MS0 gives RhRu7 (Fm-3m, No. 225) a density of states within about 0.2 eV of the Fermi level of 0.899 states/eV per atom. DFT-r2SCAN gives 1T-vanadium disulfide a density of states within about 0.2 eV of the Fermi level of 0.730 states/eV per atom and a mean Fermi velocity of 3.096 10⁵ m/s. HSE12s gives Ag5Si (P-62m) a density of states within about 0.2 eV of the Fermi level of 0.293 states/eV per atom. DFT-r2SCAN predicts that ScHf3C2S2 (P3m1, No. 156) has a density of states within about 0.2 eV of the Fermi level of 0.310 states/eV per atom. DFT (LDA) predicts that discandium carbide (P-3m1, No. 164) has a density of states within about 0.2 eV of the Fermi level of 0.928 states/eV per atom and a mean Fermi velocity of 2.105 10⁵ m/s. r²SCAN-L predicts that MnNiSeS (Pmm2) has a density of states within about 0.2 eV of the Fermi level of 0.534 states/eV per atom and a mean Fermi velocity of 3.080 10⁵ m/s. rMS-RPBEl predicts that PdO2F5 (P1, No. 1) has a density of states within about 0.2 eV of the Fermi level of 0.671 states/eV per atom. MVS predicts that Al3P2Sb (Immm, No. 71) has a density of states within about 0.2 eV of the Fermi level of 0.174 states/eV per atom. DFT-PBEsol gives Ti2Ni3 (Cmcm, No. 63) (ε_[100] = +2%, uniaxial) a density of states within about 0.2 eV of the Fermi level of 0.764 states/eV per atom, an energy relative to the unstrained cell of 3.218 meV/atom and a uniaxial stress, positive in tension of 4.143 GPa. r²SCAN-L predicts that delafossite PdCoO2 (R-3m) (+3% shear strain between [1-100] and [0001]) has a density of states within about 0.2 eV of the Fermi level of 0.150 states/eV per atom. LAK predicts that beta-tungsten monoboride has a density of states within about 0.2 eV of the Fermi level of 0.356 states/eV per atom and a mean Fermi velocity of 7.105 10⁵ m/s. MVS gives YMnRh2 (P4/mmm, No. 123) a density of states within about 0.2 eV of the Fermi level of 0.354 states/eV per atom, a mean Fermi velocity of 6.064 10⁵ m/s, a spin polarisation near the Fermi level of -6.33 % and a largest spin moment on one atom of 4.146 μB.